- Nb2Se9 in C2/c, no. 15: rev-vdW-DF2 volume 25.5 Å^3/atom
- Au2CoGeS4 in Pmn2_1, no. 31, ferromagnetic (001) planes stacked antiferromagnetically: r²SCAN cell parameter a 7.391 Å, b-axis lattice constant 7.279 Å, c 6.253 Å, calculated density 6.454 g/cm³, avg. NN distance rNN 2.280 Å
- LaBiCu2O4 in P-3m1, no. 164, constrained to the LaYCu2O4 lattice: r²SCAN mh* (harmonic average over directions) 2.061 mₑ, VRH shear modulus G 13.98 GPa, Hill Young's modulus EH 40.57 GPa, C11 175.1 GPa, C12 99.23 GPa
- Mg3Y3Hg3TlIn2 in Imm2, no. 44, applied [010]–[001] shear of +2.25%: MACE-MPA-0 (machine-learned potential) E_strained − E_unstrained 0.805 meV atom⁻¹, shearing stress 0.481 GPa
- Cd3HgZn3S7 in R3m: OFR2 calculated Eg (direct) 0.743 eV
- Al8Ge in I4/mmm: HSE06 minimum optical phonon frequency ω_min at the Γ point (imaginary modes negative) 77.55 1/cm
- RuPd4PtSi3 in Amm2, no. 38: HISS calculated bandgap energy 0.00 eV
- BaPbHgO2I2 in Cm, no. 8: TPSS calculated Eg (direct) 2.620 eV
- CrIr3 in P6_3/mmc, no. 194: PBEsol+DMFT largest persistent d-electron local moment in the paramagnet 0.403 Bohr magnetons, largest instantaneous d-electron local moment 2.057 Bohr magnetons, ratio of the quasiparticle effective mass to the band mass 1.218
- Ce2STeH2 in P-3m1: PBEsol calculated bandgap energy 0.00 eV
- Na2ThSb2 in P-3m1, no. 164: PBEsol (remark: doubtful) average high-frequency dielectric constant 12.77, directionally averaged long-wavelength refractive index 3.573
- V3Cr2Al in P4/mmm, no. 123: PBEsol minimum optical phonon frequency ω_min at the Γ point (imaginary modes negative) 92.98 1/cm
- Mg2GdAu in I4/mmm, no. 139: PBEsol speed of sound (longitudinal, polycrystalline) 3.545 km s⁻¹, isotropic aggregate VS 1.858 km s⁻¹, Debye temperature ΘD from the average sound velocity 226.7 K
- Au4Ga3Bi3 in P3m1, no. 156, under biaxial strain of +0.5% in the (0001) plane: PBEsol volume 23.1 Å^3/atom
- Fe2PdAl2B2 in Cmmm, no. 65, under biaxial strain of -1.6% in the (001) plane: HSE06 net spin moment 0.55 μB/atom
- Hf3TaS2Se4Te2 in P3m1, no. 156: rev-vdW-DF2 volume 24.5 Å^3/atom
- GaAl6BN8 in P3m1, no. 156: HSE06 calculated density 3.690 g/cm³, avg. NN distance rNN 1.826 Å, cell parameter a 3.060 Å, c 19.68 Å, average distance from the Ga site to its 4 nearest neighbors 1.914 Å
- V5Te4 in I4/m, no. 87, applied [001]–[110] shear of +1.5%: r²SCAN (remark: doubtful: the cells may be in different spin or electronic states, so their differences needn't come from the stated change) net spin moment 0.17 μB/atom
- ZrMo2O8 in P-3m1: SCAN+rVV10 mh* (harmonic average over directions) 3.009 mₑ
- Cd5SSeTe3 in Cm: Stillinger-Weber (force field) minimum optical phonon frequency ω_min at the Γ point (imaginary modes negative) 50.09 1/cm
- GeCO4 in I-4: PBEsol Debye temperature ΘD from the average sound velocity 475.4 K
- stannic sulfide in R-3m, no. 166, P = 1 GPa: TASK (remark: doubtful) mh* (harmonic average over directions) 0.660 mₑ
- LiMgFeO3 in Imm2, +1.5% uniaxial strain along [001], other dimensions held: r²SCAN (remark: doubtful) mh* (harmonic average over directions) 1.503 mₑ
- Co4FePtNi12 in P-1, no. 2, +2% uniaxial deformation along [100]: HSE06 density of states within about 0.4 eV of the Fermi energy 0.261 states/eV per atom, spin polarisation in the vicinity of the Fermi level -20.25 %, maximum local spin moment 3.349 Bohr magnetons
- hydrogen chloride in Pnma, no. 62, P = 6 GPa: TASK CBM effective mass 0.57 mₑ
- Ca2Au2Ga3Al in Cm: optB88-vdW calculated bandgap energy 0.00 eV
- Ta4V6GeSi in P-3m1, no. 164: PET-OMAD-S (machine-learned potential) C44 81.77 GPa, Poisson's ratio (Hill) 0.319, speed of sound (longitudinal, polycrystalline) 5.194 km s⁻¹, isotropic aggregate VS 2.677 km s⁻¹, Debye temperature ΘD from the average sound velocity 366.6 K
- Pr4Ni13B4 in Cmmm, no. 65: PBE volume 14.1 Å^3/atom
- Ni2SbAsO8 in Imm2, no. 44: PBEsol density of states within about 0.4 eV of the Fermi energy 0.267 states/eV per atom, spin polarisation in the vicinity of the Fermi level 2.57 %, maximum local spin moment 0.815 Bohr magnetons
- TmAgTe2 in R-3m, no. 166: HSE06 calculated bandgap energy 0.00 eV
- CuInF4 in P-43m, no. 215, P = 4 GPa: MS2 volume 15.8 Å^3/atom
- Cu4HfZrSe6 in Pm, no. 6: PET-OMAD-S+D3(BJ) (machine-learned potential) volume 19.3 Å^3/atom